First-principles data

formula, symmetry, functional, longitudinal speed of sound in a polycrystal [km/s], transverse speed of sound in a polycrystal [km/s], elastic Debye temperature [K]
AlCoMnTa, F4̄3m, r²SCAN, 6.368, 3.740, 527.3